First-principles data

* amorphous InGaZnO4 (cooled at 3 K/ps), O atom (bonded to 2 In and 1 Ga; 2.89 Å from the defect) at an O vacancy holding two H (charge +2; as one H on metal and a hydroxyl; the missing O was bonded to 2 In and 1 Zn; nearest metals In at 2.1 Å, Zn at 2.1 Å, In at 2.2 Å, Ga at 2.9 Å and Zn at 3.4 Å): DFT-r2SCAN (remark: not checked against measurements; a learned potential made the glass; without the cell's charged background, about 0.2 eV higher per unit of positive charge; with the core hole its sign may differ) initial-state O 1s core-level binding energy shift relative to the O average in the defect-free film -0.03 eV, initial-state O 1s core-level binding energy shift relative to the same atom in the defect-free structure 0.18 eV